| crystal | symmetry | functional | result |
|---|---|---|---|
| Li3Ge2 | P4/mbm | PBE | density 3.284 g/cm³; mean distance to the nearest neighbour 2.640 Å; lattice constant a 7.434 Å; lattice constant c 3.039 Å; mean distance from the Li site to its first shell of neighbours 2.997 Å |
| MoFeIn | I4mm | PBEsol | density 9.679 g/cm³; mean distance to the nearest neighbour 2.570 Å; lattice constant a 2.954 Å; lattice constant c 10.48 Å; mean distance from the In site to its 13 nearest neighbours 2.917 Å |